compound  case  theory  lowest energy found relative to the nearest pair (charge 0, 3.85 Å apart) [eV]
α-Al2O3  Zr–Mg complex (Zr_Al–Mg_Al)  DFT-r2SCAN  0.15